## reaction ZrCp2Cl2* + Al(N(CH3)2)2* → ZrCp2Cl* + Al(N(CH3)2)2Cl* on Al-terminated D023-ZrAl3(110)
harmonic transition-state theory on optB88-vdW//rev-vdW-DF2 results
remark: the same calculation in rev-vdW-DF2 missed its lab check on barriers
log10 of the forward rate constant in s⁻¹ (200 °C, per site at unit coverages): 6.0
log10 of the forward rate constant in s⁻¹ (300 °C, per site at unit coverages): 6.9
log10 of the forward rate constant in s⁻¹ (400 °C, per site at unit coverages): 7.6
log10 of the backward rate constant in s⁻¹ (300 °C, per site at unit coverages): 2.3

## amorphous Al2O3 on amorphous SiO2, O atom (bonded to 1 Si at 1.61 Å and 1 Al at 1.75 Å with an angle of 118°; 2.4 Å from the defect's centre; 0.4 Å into the amorphous SiO2 from the interface) at an O vacancy with added H (charge -1; 1.4 Å into the amorphous Al2O3 from the interface) in a stack
r²SCAN ΔSCF on HSE06 geometries results
remark: atoms' shifts narrowly missed their lab check; one small model of the interface; includes a wider rearrangement of the stack; includes this model's interface dipole
core-level O 1s binding-energy shift (relative to the mean line inside the amorphous Al2O3 without the defect): -0.20 eV

## amorphous InGaZnO4 surface with 6.9 OH groups per nm², band of the Ga-O stretch of OH bonded to Ga (the higher in wavenumber of 2 such; one mode per cell) at the reacting site before the step O-H* + O-AlCl2* → (O)2AlCl* + HCl (earlier: AlCl3 monomer binds at O-H and loses Cl as HCl), 1.2 nm² cell
r²SCAN+rVV10 results
remark: one small patch, and a learned potential made the glass; other bonds also changed, which the equation doesn't show
mean length of the stretching bonds: 1.793 Å
Cartesian force constant between the bond's two atoms (along the bond): 19.6 eV/Å²

## amorphous In-Ga-Zn oxide (In:Ga:Zn = 3:2:1), O atom (neighbours Ga at 1.82 Å (which has 4 O), In at 2.15 Å (6 O), In at 2.36 Å (6 O)), defect-free, quenched sample 7, 1 eV broadening, energy scale calibrated to ZnO's measured peak
r²SCAN with a full core hole results
remark: not checked against measurements; a learned potential made the glass
peak cross-section of the O K-edge absorption (1st of 3 peaks): 1.25 Mb
peak cross-section of the O K-edge absorption (2nd of 3 peaks): 0.62 Mb
peak cross-section of the O K-edge absorption (3rd of 3 peaks): 0.57 Mb

## a-InZnO (In:Zn = 1:2), O atom (bonded to 1 In and 3 Zn; 3.14 Å from the defect) at an O vacancy holding one H (charge +1; as H on metal; the missing O was bonded to 4 Zn; nearest metals Zn at 1.9 Å, Zn at 1.9 Å, Zn at 2.4 Å, Zn at 3.1 Å and Zn at 3.2 Å)
HSE06 on r²SCAN geometries results
remark: such values missed their lab check; a learned potential made the glass
quadrupole coupling C_Q of ¹⁷O: 3.36 MHz

## amorphous In-Ga-Zn oxide (In:Ga:Zn = 2:1:3), O atom (bonded to 2 In and 2 Zn; 3.42 Å from the defect) at interstitial H (charge -1; as a hydroxyl; nearest metals Zn at 2.5 Å, In at 2.7 Å, Zn at 2.7 Å, Zn at 2.8 Å and In at 3.1 Å)
LAK on r²SCAN geometries results
remark: such values missed their lab check; a learned potential made the glass; metals trap two of the electrons, and in HSE06 such forms are almost never as stable as charge +1; includes a lasting rearrangement of the glass
quadrupole coupling C_Q of ¹⁷O: -3.46 MHz

## bond scission in N(CH3)2* yielding CH3NCH2* + H* on Al-terminated Al3Ta(110) after adsorption of an additional 17.2 Al atoms nm⁻², 1.4 nm² cell
harmonic transition-state theory on optB88-vdW//rev-vdW-DF2 results
remark: the same calculation in rev-vdW-DF2 missed its lab check on clean surfaces' barriers; the surface itself rearranges; the barrier may be too high, as the path starts above the reactants' lowest state; the saddle has no imaginary mode on a rigid slab
log10 of the backward rate constant in s⁻¹ (300 °C, per site at unit coverages): 5.1

## reaction Rh(C2H4)2(acac)* → Rh(C2H4)(acac)* + C2H4* on Rh(211) precovered with 11.2 B per nm², 1.78 nm² cell, acac: acetylacetonate
harmonic transition-state theory on RPBE//rev-vdW-DF2 results
remark: DFT didn't follow the whole path; may be too fast, as any rise to the separated fragments isn't counted
log10 of the forward rate constant in s⁻¹ (200 °C): 13.0
log10 of the forward rate constant in s⁻¹ (300 °C): 13.1
log10 of the forward rate constant in s⁻¹ (400 °C): 13.1
log10 of the reaction probability per collision from the gas (300 °C): -8.3